First-principles data

When As₂Mg₂Y (P3̄m1, no. 164) is calculated with DFT-r2SCAN, the unit-cell parameter a is 4.307 Å, the c-axis lattice parameter is 6.918 Å, the calculated density is 4.293 g/cm^3, the average nearest-neighbour interatomic distance is 2.690 Å and the shortest interatomic distance d_min is 2.608 Å.